DFT results

With PET-OMAD-S (machine-learned potential), we obtain for the (001) surface of SrCuS₂ in No. 63 (t_film = 9.0 Å) a surface energy of 0.6 J/m².